We ran PBEsol on LuInB2O6 (#148) and found that its calculated smallest direct gap is 4.189 eV.
We ran PBEsol on Cu4O3 (#141) and found that its net moment is 0.1 μB per atom.
We ran PBEsol on SrMgAg2In2 (#12) and found that its volume is 24 Å³ per atom.
When VPd7 (#225) is calculated with r2SCAN, the density of states within about 0.2 eV of the Fermi level is 1.254 states/eV per atom, the spin polarisation near the Fermi level is 45.13 % and the largest spin moment on one atom is 2.162 μB.
When Cd5ZnSSe5 (#146) (+1% biaxial strain in the (0001) plane) is calculated with HSE12s, the lowest optical phonon at the zone centre (negative if imaginary) is 41.37 cm⁻¹.
We ran PBEsol on AuAlSiSe4 (I-4) and found that its energy of formation is -0.4 eV per atom.
We ran HSE06 on Mg2ScSn (#123) and found that its density of states within about 0.2 eV of the Fermi level is 0.293 states/eV per atom and its mean Fermi velocity is 8.022 10⁵ m/s.
We ran HSE06 on HgZn2Sn2Te5 (Imm2) and found that its energy of formation is -0.2 eV per atom.
We ran PBEsol+D3(BJ) on Mg5SeS2Te2 (#44) and found that its calculated band gap is 1.8 eV.
We ran HSE06 on La3P2S (#164) (remark: without LO-TO splitting) and found that its top optical phonon is 275 cm⁻¹.
When HfWAu8 (#65) is calculated with HSE03, the density of states within about 0.2 eV of the Fermi level is 0.397 states/eV per atom.
We ran r2SCAN on Mg2Sn2Se3Te (Cm) (-3% biaxial strain in the (100) plane) and found that its volume is 25 Å³ per atom.